- Sc in bcc Mo at the Σ = 3 symmetric tilt boundary, GB plane (111), rotation axis [1-10], most energetically favourable site, 1 impurity atom per 0.69 nm²: r2SCAN closest Sc-Mo separation at the solute atom 2.84 Å, Bader charge on the Sc solute atom 1.46 e, Voronoi cell volume of the Sc solute 19.1 Å3